Calculated properties

Calculations on manganese aluminum germanide (MnAl6Ge2) (space group P-62m, no. 189) with LDA yield a volume of 15.3 Å³ per atom.
Calculations on ZrPt4S7Se3 (space group P3m1) (-0.8% biaxial strain in the (0001) plane) with r2SCAN+rVV10 yield a volume of 20.0 Å³ per atom.